Crystal & System & Functional & Remark & Result \\
\hline
w-GaN:Gd with Gd at 33.3% of cation sites & (0001) film at 0% biaxial strain, one quasi-random Ga32Gd16N48 cell & LDA & not checked against measurements & static permittivity perpendicular to c (at fixed strain) 12.24; static permittivity along c (at fixed strain) 15.30 \\
otherwise clean silicon (001)-(2×1) surface whose top atomic layer is germanium & reaction SiHCl2* → SiCl2* + H* (decomposition of an adsorbed fragment; the group's H moves to a surface Ge atom that is two bonds from its site, and its Si atom bonds to a surface Ge atom that is three or more bonds from its site) at the two atoms of one dimer (Ge-SiHCl2 and Ge-H), 2.36 nm² cell & rev-vdW-DF2//r2SCAN+rVV10 & r2SCAN+rVV10 missed its lab check on barriers; a bare dimer is flat rather than buckled in some state; a lower path may exist; a spin crossing wasn't calculated; its electronic state is in doubt & activation barrier 1.55 eV; reverse barrier (from an intermediate) 0.42 eV \\
oxygen interstitial near the heterointerface of an amorphous HfO2 film on amorphous SiO2 & 0.3 Å into the amorphous HfO2 from interface 2, bonded to 2 O at charge +2, bonded to 1 Hf + 1 Si at charge -2, Fermi level at the VBM of amorphous HfO2, against O2 molecules & HSE & one site in one model; the defect moves or rebonds away from this site; not checked against measurements & formation energy (charge -1) 3.49 eV \\
reaction NH3* + Cl* → NH2* + HCl* on Mo/Si-terminated tetragonal MoSi2(110) & - & harmonic transition-state theory on r2SCAN+rVV10//rev-vdW-DF2 & the same calculation in rev-vdW-DF2 missed its lab check on barriers & log10 of the forward rate constant in s⁻¹ (200 °C, per site at unit coverages) -3.3; log10 of the forward rate constant in s⁻¹ (300 °C, per site at unit coverages) -0.7; log10 of the forward rate constant in s⁻¹ (400 °C, per site at unit coverages) 1.2; log10 of the backward rate constant in s⁻¹ (300 °C, per site at unit coverages) 10.2 \\
reaction MoH2Cp2* → MoHCp2* + H* on Mo(110) precovered with 11.4 NH per nm² & 1.75 nm² cell & RPBE//rev-vdW-DF2 & - & energy of the transition state relative to the gas-phase reactant 3.15 eV \\
SiO2(101) (α-cristobalite, single SiOH: 4.9 nm⁻²) & C atom (in C13H17HfO4; bonded to O and 3 C) of the adsorbed product of the step O-Hf(MeCp)2(OMe)* + O3 → O-Hf(MeCp)(OMe)(MeCpO3)* (earlier: Hf(MeCp)2Me(OMe) binds at O-H and loses Me as CH4), coverage 0.61 per nm² & HSE06 ΔSCF on r2SCAN+rVV10 geometries & its lab check passed, but had no case like this; the product may have lower forms & core-level C 1s binding energy (from the vacuum level of the adsorbate-free surface, calibrated to one measured line) 292.29 eV \\
an adlayer of NH3 on Si-terminated TiSi(210) (axes b < c < a) & 0.97 nm² cell & rev-vdW-DF2 & not checked against measurements & mean adsorption energy per adsorbate (negative if bound) (7.2 per nm²) -0.61 eV; mean adsorption energy per adsorbate (negative if bound) (8.2 per nm²) -0.53 eV \\
rutile TiO2 supercell (8 formula units) with 1 In and 1 P substituting for Ti atoms & lowest arrangement found, stress-free, space group Cm, the ideal rutile cell's axes a ≤ b & LDA & the same calculation in r2SCAN+rVV10 missed its lab check; the cell is polar, so this may be a frozen ferroelectric's response; undoped rutile TiO2 comes out much too soft & soft-mode frequency along a 63 cm-1; soft-mode frequency along b 63 cm-1; soft-mode frequency along c 136 cm-1; soft-mode share of the ionic permittivity along a 0.44; soft-mode share of the ionic permittivity along b 0.44; soft-mode share of the ionic permittivity along c 0.38 \\